Computed values

Compound  Space group  Method  Result
orthorhombic ScGa  Cmmm, orthorhombic  r²SCAN  largest on-site spin moment (sphere-integrated) 0.23 μB
TaNb2Pd8  C2/m  r²SCAN  ε″ (interband, 3 eV) 25; ε″ (interband, 5 eV) 9.3
monoclinic Na<sub>8</sub>EuSn<sub>6</sub>  P2<sub>1</sub>/m, monoclinic  HSE06  computed band gap 0.00 eV
monoclinic La<sub>7</sub>Sn<sub>3</sub>  C2/m, monoclinic  r²SCAN  number of 5d electrons per lanthanum atom in filled states 2.2; mean energy of the filled lanthanum 5d states measured from the Fermi level -1.38 eV; number of 4f electrons per lanthanum atom in filled states 0.1; mean energy of the filled lanthanum 4f states measured from the Fermi level -0.99 eV; number of 5s electrons per tin atom in filled states 1.3; mean energy of the filled tin 5s states measured from the Fermi level -7.11 eV
tetragonal La<sub>2</sub>MoO<sub>5</sub>  P4/m, tetragonal  r2SCAN+U  effective mass of electrons 32.00 mₑ
monoclinic ordered Cs<sub>0.4</sub>Na<sub>0.6</sub>H  C2/m, monoclinic  r2SCAN+SOC  SOC-induced valence-band spin splitting 0.00 meV; linear-in-k valence-band spin-splitting parameter 0.00 eV Å; conduction-band spin splitting Δ<sub>c</sub> 0.00 meV; spin-splitting coefficient α<sub>CB</sub> 0.00 eV Å
La4MgZn2Al  R-3m  r²SCAN  number of 5d electrons per lanthanum atom in filled states 2.6; mean energy of the filled lanthanum 5d states measured from the Fermi level -1.41 eV; number of 4f electrons per lanthanum atom in filled states 0.1; mean energy of the filled lanthanum 4f states measured from the Fermi level -0.81 eV; number of 3d electrons per zinc atom in filled states 10; mean energy of the filled zinc 3d states measured from the Fermi level -7.06 eV
tetragonal Mg<sub>2</sub>Ru<sub>5</sub>GeSi<sub>2</sub>  P4/mbm, tetragonal  HSE06  computed band gap 0.00 eV